Computed values

When the Cu–S complex (Cu_{Zn}–S_{O}) in zincite (zinc oxide) (charge +1, spin 1, about Cs symmetry, nucleus: Cu with 3 O at 1.88 to 1.90 Å and 1 S at 2.24 Å, part of the defect and with the most spin) is calculated with r2SCAN on HSE06 geometries (remark: transition-metal guests' couplings missed their lab check; another electronic state than HSE06's; the orbital term is left out, and may be large), the anisotropic part (A∥ − A_iso)/2 of the ⁶³Cu hyperfine interaction is -17.6 MHz.
When an O atom (bonded to 1 Ga and 3 Zn; 3.86 Å from the defect) at an O vacancy holding one H (charge +1; as H on metal; the missing O was bonded to 2 Ga and 1 Zn; nearest metals Zn at 1.9 Å, Ga at 2.0 Å, Ga at 2.4 Å, Zn at 3.2 Å and Ga at 3.3 Å) in amorphous ternary oxide containing gallium and zinc in a mole ratio of 1 to 2 is calculated with HSE06 on r2SCAN geometries (remark: such values missed their lab check; a learned potential made the glass), the ¹⁷O quadrupolar coupling constant C_Q is -2.21 MHz.
We ran r2SCAN with HSE06 band edges on Bi at the Al position in α-AlF₃ (in the growth that favours it most, with chemical potentials relative to the elements of 0 eV for Bi and -5.04 eV for Al) (remark: an unsure finite-size correction; not checked against measurements) and found that its energy of formation for net charge +2 with the electron chemical potential at the VBM is -1.73 eV, its energy of formation for net charge -2 with the electron chemical potential at the VBM is 20.84 eV, its energy of formation for net charge -3 with the electron chemical potential at the VBM is 31.89 eV and its energy of formation for net charge -4 with the electron chemical potential at the VBM is 42.69 eV.
When atomic N on NH-precovered Ir(211) (9.1 NH/nm²) (1.09 nm² cell) is calculated with RPBE//rev-vdW-DF2 (remark: the same calculation in rev-vdW-DF2 missed its lab check on clean surfaces), the ΔE_form (ref. NH3(g) and H2(g)) is 1.85 eV and the ΔE_ads relative to the clean surface (positive = weaker adsorption) is 1.38 eV.
When a neutral N atom on Si's site in bare Si(001)-2×1 in a supercell containing four dimers (1.18 nm² cell) is calculated with RPBE//r2SCAN+rVV10 (remark: r2SCAN+rVV10 missed its lab check; includes a rearrangement of the surface; the dopant has lost some of that site's bonds), the segregation energy to the 2nd atomic layer from the 9th (negative = energetically favored) is -1.13 eV.
We ran r2SCAN ΔSCF on r2SCAN+rVV10 geometries on an N atom (bonded to H and 2 C, and to Si of the surface) of intact adsorbed HNMe2 on clean p(2×2)-reconstructed Si0.5Ge0.5(100) surface with asymmetric dimers (coverage 0.82 per nm²) (remark: one random arrangement of the alloy) and found that its N 1s BE (vs. E_vac of the adsorbate-free surface, one-point calibration to experiment) is 406.18 eV.
We ran RPBE on rescaled r2SCAN geometries on a free-standing 1.24 nm thick (111) film of TiSi2 (Fddd) (with a the shortest axis and c the longest, 20 atomic layers, both faces Si-terminated and cut 0.28 Å above the next Si layer, with 4.4 O atoms/nm² adsorbed in an ordered layer on the top face, 300 K, current along [1-10]) (remark: not checked against measurements; partly reconstructed from the ideal cut) and found that its width-normalized ballistic conductance is 6.74 G₀/nm, its area-specific ballistic conductance G_bal/A is 0.417 ×10¹⁵ S/m², its specific ballistic conductance (G/A) divided by its bulk value is 0.680 and its bulk-normalized conductivity (CRTA, same τ as bulk) is 0.339.
When the reaction RuCl4* → RuCl3* + Cl* on Ru(0001) precovered with 9.8 O per nm² (1.02 nm² cell) is calculated with rev-vdW-DF2 (remark: this method missed its lab check on clean surfaces' barriers), the activation energy from the adsorbed reactant is 0.43 eV, the apparent activation energy relative to the gas-phase reactant is -2.17 eV and the change in transition-state energy from the clean surface, with both energies relative to the gas is 3.74 eV.
When MoCl5 adsorbed on bare Pt(111) (coverage 0.94 per nm², intact) is calculated with rev-vdW-DF2 (remark: the same calculation in r2SCAN+rVV10 missed its lab check), the adsorbate binding energy Eb (more negative = stronger binding) is -2.66 eV.
We ran DD-RSH-CAM on a substitutional Sb impurity at the Ti site (Sb_{Ti}) in rhombohedral BTO (remark: this method missed its lab check) and found that its E(+/0) - E_VBM is 3.78 eV and its E_CBM - E(+/0) is 1.41 eV.
When the reaction Al(N(CH3)2)3* → Al(N(CH3)2)2* + N(CH3)2* on Al-terminated θ-CuAl2(001) precovered with 6.6 I per nm² (1.83 nm² cell) is calculated with harmonic transition-state theory on RPBE//rev-vdW-DF2 (remark: the surface itself rearranges; only an estimate, as no saddle converged; may be too fast, as any rise to the separated fragments isn't counted; further bonds break past the saddle), the log10 γ (reaction probability per gas-phase collision with the surface, no blocking by the layer, 300 °C) is -44.6.
When the gas-phase dissociation MoOCl(OiPr) → MoO(OiPr) + Cl is calculated with CCSD(T)//ωB97X-D3(BJ) (remark: not checked against measurements; some of this molecule's thresholds have a large triples correction), the 0 K bond dissociation energy is 4.31 eV.
When the formation of [Sn(H2PO4)2(OH)2(H2O)2] and H2O from [Sn(H2PO4)(OH)3(H2O)2] and H3PO4 in aqueous solution (ligand, in any protonation state: phosphate) is calculated with ωB97M-V/C-PCM//B3LYP-D4 with no outer waters (remark: not checked against measurements, and ωB97M-V/SMD's mean absolute error on binding constants is 9.3 log units), the decadic logarithm of Keq at 25 °C is 9.6.
We ran rev-vdW-DF2 on the band of the O-H stretch of OH bonded to Si (mixed with the O-H stretch of OH bonded to B and Hf; 2 modes per cell) at the reacting site after the step B-O-H* + HfCl4 → B-O-HfCl3* + HCl (earlier: BCl3 binds at O-H and loses Cl as HCl, then H2O replaces the grafted group's Cl with OH, releasing HCl (twice)) on alpha-cristobalite SiO2 (101) surface carrying 4.9 × 10¹⁴ single silanols/cm² (1.6 nm² cell) (remark: not checked against measurements; the product may have lower forms) and found that its integrated IR absorption intensity per cell, polarised along the surface normal is 24 km/mol.
When V_O near the interface of HfO2/SiO2 on Si0.75Ge0.25(001) pseudomorphically strained to Si (0.7 Å into the amorphous SiO2 from interface 1, the upper (001) face of Si0.75Ge0.25 against SiO2, total charge 0, reaction: Si-Si + HF → Si-F + H-Si) is calculated with HISS (remark: one path at one site in one model; the products have a lower arrangement; not checked against measurements), the back-reaction barrier, Eb,rev is 3.08 eV and the reaction energy (negative = exothermic) is -1.72 eV.
We ran r2SCAN on HSE06 geometries on the F–In complex (F_{N}–In_{Ga}) in wurtzite gallium nitride (charge +1, spin 1/2, about Cs symmetry) (remark: this charge is never the stable one) and found that its summed spin population Σρ(F) is 0.13 electrons, its summed spin population Σρ(Ga) is 0.15 electrons, its summed spin population Σρ(In) is 0.31 electrons and its summed spin population Σρ(N) is 0.41 electrons.
When a substitutional Cr impurity at the C site (Cr_{C}) in silicon carbodiimide nitride (Si2CN4) (Aea2) is calculated with r2SCAN meta-GGA, the unpaired electron count at charge +2 is 0.0, the unpaired electron count at charge +1 is 1, the unpaired electron count at charge 0 is 2, the unpaired electron count at charge -2 is 2, the unpaired electron count at charge -3 is 1 and the Cr local moment for q = +1 (PAW sphere) is 1.12 μB.
When the etch step *GaF2 + *O + HF(g) + H2O(g) → *GaF2-F + *O-H + H2O(g) (HF splitting its H-F bond over GaF2 and O, with H2O as the proton's relay) on fluorinated β-Ga2O3(010), with 2.9 terminal F and 8.7 bridging F per nm² (at a site with one Ga that starts bonded to F at 1.75, F at 1.99, O at 1.87, O at 1.87 and O at 2.05 Å, 1.37 nm² cell) is calculated with RPBE//r2SCAN+rVV10 (remark: not checked against measurements; a barrierless path may exist; a higher saddle may lie on the way; the surface is metastable, as it has a lower form), the activation barrier relative to the adsorbed reactants is 1.12 eV, the transition-state energy relative to the separated reactants is -0.16 eV and the overall energy barrier (largest increase from any state to a subsequent one, including desorption) is 1.37 eV.
When an O atom (bonded to 3 In; 3.11 Å from the defect) at an O vacancy holding one H (charge +1; as H on metal; the missing O was bonded to 2 In and 1 Ga; nearest metals Ga at 1.9 Å, In at 2.1 Å, In at 2.2 Å, In at 3.4 Å and In at 3.6 Å) in amorphous ternary oxide containing indium and gallium in a mole ratio of 2 to 1 is calculated with HSE06 on r2SCAN geometries (remark: such values missed their lab check; a learned potential made the glass), the ¹⁷O quadrupolar coupling constant C_Q is 3.50 MHz.
When gaseous SeCl(NEt2)⁻ (doublet, in loosely held pieces, anion of: chloro(diethylamido)selenium) is calculated with ωB97X-D3(BJ), the net atomic charge of selenium in the Hirshfeld scheme is -0.16 e, the net atomic charge of chlorine in the Hirshfeld scheme is -0.76 e, the Se Hirshfeld spin population is 0.55 and the Cl Hirshfeld spin population is 0.00.
We ran r2SCAN meta-GGA on an O atom (bonded to 2 In and 2 Zn; to 1 In and 2 Zn without the defect; 3.58 Å from the defect) at interstitial H (charge -1; as H on metal; nearest metals In at 1.9 Å, In at 1.9 Å, In at 3.2 Å, In at 3.2 Å and In at 3.5 Å) in amorphous In-Zn oxide (In:Zn = 5:1) (remark: such values missed their lab check; a learned potential made the glass; usually not the lowest form at this charge; includes a lasting rearrangement of the glass; the sign means little, as η is near 1) and found that its ¹⁷O quadrupolar coupling constant C_Q is 3.00 MHz and its electric field gradient asymmetry parameter is 0.99.
When the recoil ejection of Cl from the surface of Cl-modified Mo(110) (7.2 Cl nm⁻² added to the bare surface) (kick along the outward normal to the Cl atom, which has 3 Cl-Mo bonds to the surface and is outermost, 0.84 nm² cell at 0 K, one trajectory after a recoil of 4.51 eV) is calculated with r2SCAN molecular dynamics (remark: the fragment may still share charge with the slab where its flight was stopped), the pull-back force on Cl at 10.47 fs is 1.89 eV/Å, the pull-back force on Cl at 22.95 fs is 1.77 eV/Å, the pull-back force on Cl at 37.62 fs is 1.39 eV/Å, the pull-back force on Cl at 51.96 fs is 0.96 eV/Å, the pull-back force on Cl at 71.99 fs is 0.54 eV/Å and the pull-back force on Cl at 94.9 fs is 0.34 eV/Å.
When wurtzite-structure GaN containing 16.7 at.% magnesium and 16.7 at.% hafnium relative to total cations ((0001) film at 0% biaxial strain, one quasi-random Ga32Mg8Hf8N48 cell, single domain) is calculated with DFT-LDA (remark: not checked against measurements), the C11 is 288 GPa, the C12 is 135 GPa, the C13 is 116 GPa, the C33 is 251 GPa and the C44 is 77 GPa.
When V_O in a-In-Si-O (In:Si = 5:1) (mean over sites) is calculated with DD-PBE0 (remark: a learned potential made the glass; not checked against measurements; in r2SCAN it would probably ionise first at most sites; a larger cell would probably lower r2SCAN's barrier at most sites), the lowest single-hop barrier, charge 0, vacancy moving is 1.44 eV.
We ran rev-vdW-DF2 on solid Yb2(C5H5)4(NH2)2 (molecular crystal, space group I222) (remark: this method missed its lab check on differences between like compounds; melting and decomposition are ignored; this method overstates metal-organics' vapor pressures, on average over tenfold; this functional's sublimation energies depend on the pseudopotentials) and found that its decadic logarithm of the saturation pressure p_sat in Pa at 25 °C is -9.0, its decadic logarithm of the saturation pressure p_sat in Pa at 200 °C is 0.3, its decadic logarithm of the saturation pressure p_sat in Pa at 250 °C is 1.8, its decadic logarithm of the saturation pressure p_sat in Pa at 300 °C is 3.1 and its temperature for a sublimation pressure of 1 Torr is 534 K.
When the reaction Ge-S + HCl → Ge-Cl + H-S of one molecule with one Ge-S bond in non-crystalline GeS2 (at one 2.35 Å bond picked for a low transition state, with the attacked Ge bonded to 2 S, and the leaving S to 2 Ge at an angle of 83° to the bond) is calculated with r2SCAN+rVV10 (remark: barely checked against measurements; a learned potential made the glass; probably about 0.2 eV too low, to judge by coupled cluster on molecules; the attacked bond doesn't fully break), the TS energy (relative to the isolated molecule and bare glass) is -0.12 eV.
We ran r2SCAN+rVV10 on a Cl atom (bonded to Hf; one of 4 alike) of intact adsorbed HfCl4 on (111)-oriented silicon with its outermost atoms capped 1:1 by OH (coverage 0.87 per nm²) (remark: an idealized termination) and found that its r(Cl-Hf) is 2.34 angstrom and its vertical position with respect to the top non-H surface atom prior to adsorption is 2.8 angstrom.
We ran HSE06 hybrid DFT on the F–N complex (F_{O}–N_{O}) in rocksalt magnesium oxide (charge +1, spin 1/2, about C2 symmetry, nucleus: N with 6 Mg at 2.10 to 2.17 Å, part of the defect and with the most spin) and found that its ¹⁴N principal hyperfine coupling constant (smallest in magnitude) is -24.3 MHz, its intermediate-magnitude principal value of the ¹⁴N hyperfine tensor is -24.5 MHz, its largest-magnitude principal value of the ¹⁴N hyperfine tensor is 82.4 MHz and its core contribution to A_iso(¹⁴N) is -35.0 MHz.
When the reaction I* + H* → HI(g) (recombinative desorption) at the two atoms of one dimer (Ge-I and Sn-H) on otherwise H-saturated Ge(001)(2×1) (2.56 nm² cell) is calculated with rev-vdW-DF2//r2SCAN+rVV10 (remark: r2SCAN+rVV10 missed its lab check on barriers), the E_act is 1.26 eV, the energy barrier of the reverse surface reaction, from adsorbed products is 0.03 eV and the overall energy barrier including desorption (largest rise from any state to a later one) is 1.65 eV.
We ran LAK on r2SCAN geometries on an O atom (bonded to 4 In; 3.85 Å from the defect) at an O vacancy holding one H (charge -1; as H on metal; the missing O was bonded to 2 In and 2 Zn; nearest metals Zn at 1.8 Å, In at 1.9 Å, In at 1.9 Å, Zn at 2.5 Å and Zn at 3.1 Å) in amorphous InGaZnO_x (In/Ga/Zn molar ratio 5/1/6) (remark: such values missed their lab check; a learned potential made the glass; the structure isn't a minimum in HSE06; metals trap two of the electrons, and in HSE06 such forms are almost never as stable as charge +1) and found that its ¹⁷O quadrupolar coupling constant C_Q is -1.66 MHz.
When an O atom (bonded to 3 In and 1 Zn; 2.44 Å from the defect) at an O vacancy (charge +2; the missing O was bonded to 2 In and 2 Zn; nearest metals In at 2.1 Å, Zn at 2.2 Å, In at 2.6 Å, Zn at 2.8 Å and In at 3.4 Å) in amorphous InGaZnO_x (In/Ga/Zn molar ratio 5/1/3) is calculated with r2SCAN meta-GGA (remark: such values missed their lab check; a learned potential made the glass), the ¹⁷O quadrupolar coupling constant C_Q is 4.40 MHz and the electric field gradient asymmetry parameter is 0.51.
When a substitutional Rh impurity at the Hf site (Rh_{Hf}) in tetragonal hafnia is calculated with G0W0 from r2SCAN + r2SCAN relaxation energies (remark: less sure for a partly filled d or f shell; the host's gap may be too narrow; not converged with the cell's size; not checked against measurements), the E(0/-) - E_VBM is 2.69 eV.